Computed values

L12 PdAu3 (space group Pm-3m) / vdW-DF2 (remark: doubtful) / density of states within about 0.2 eV of the Fermi energy 0.340 states/eV per atom
TiMoS4 (space group P-6m2), As-on-S substitution (next to 3 Mo), sublattice concentration 1/16 / PBE+D3(BJ) / density of states within about 0.4 eV of the Fermi energy 0.402 states/eV per atom